{"formula": "MnZnTe2", "sg": "R3m", "case": "same cell size and shape as CoZnTe2", "xc": "r2SCAN+rVV10", "net magnetic moment μ [μB/atom]": 1.24}